Simulation summary

Zn7Al (C2/m), neutral V_Al defect, simulation box of 32 atoms; DFT-PBEsol; near-Fermi-level density of states (DOS, window half-width ≈ 0.4 eV): 0.316 states/eV per atom